First-principles data

At the G₀W₀@r²SCAN level, potassium arsenide (K₃As) (No. 194) (start: r²SCAN) shows an excess of the least direct gap over the band gap by G0W0 from r2SCAN of 0.04 eV.